formula; space group; functional; effective density of valence states at 300 K [per cm³]; distance to the next valence band of its spin [eV]; distance to the valence top of the other spin [eV]
Gd2US5; Pnma; r2SCAN meta-GGA; 8.5e+19; 0.00; 1.13